DFT results

SnLa6PbRb2Te6 [Fm-3m, No. 225] by HSE06 -> computed band gap 0.00 eV
VCu3O6 [P-1, No. 2] by r2SCAN -> volume 11.2 Å³ per atom
TaGaO2 [Cmcm, No. 63] by r2SCAN -> volume 16.8 Å³ per atom
LiFe2Pd3Al6 [P-3m1] by LDA -> shear modulus 94 GPa, Young's modulus 237 GPa